Simulation summary

* formation of the [Pt(C₂O₄)(OH)(H₂O)]⁻ anion by H⁺ release from aqueous [Pt(C₂O₄)(H₂O)₂], ligand, in any protonation state: oxalate: DLPNO-CCSD(T)/CBS//B3LYP-D4 plus ωB97M-V/SMD solvation with no outer waters and a literature proton hydration energy (remark: the same calculation in ωB97M-V/SMD missed its lab check; the method's mean absolute error on like measurements is 4.4 log units) pKa value at 25 °C 5.0
* gas-phase abstraction Cu(P(CH3)3)Cp + Cl → Cu(P(CH2)(CH3)2)Cp + HCl: PBE0-D3(BJ)//ωB97X-D3(BJ) (remark: the same calculation in ωB97M-V missed its lab check on activation energies; the saddle lies below the separated products) enthalpy of the doublet transition state relative to the separated reactants at 298 K -60.0 kJ/mol
* an O vacancy with added H near the interface of amorphous ZrO2 on amorphous SiO2, 1.2 Å into the amorphous ZrO2 from interface 1: TASK (remark: one site in one model; a metastable level in HSE06; the passivant doesn't stay bonded at the defect; includes a wider rearrangement of the stack; the same calculation in HSE06 missed its lab check) ε(+2/+1) − E_VBM, a-ZrO₂ 2.06 eV
* 4H-SiC (P6₃mc), boron substitutional on silicon paired with a magnesium substitutional on silicon, 4H polytype, charge +1, spin 1, on the quasi-cubic site of Si and the quasi-cubic site of Si, about C1 symmetry, nucleus: C with 3 Si at 1.86 to 1.87 Å and 1 Mg at 2.19 Å, 3.37 Å from the atom with the most spin: DD-PBE0 on HSE06 geometries carbon-13 contact hyperfine coupling 19.4 MHz, ¹³C anisotropic hyperfine parameter b (A∥ = a + 2b) 18.7 MHz, local spin population from Voronoi analysis 0.403 electrons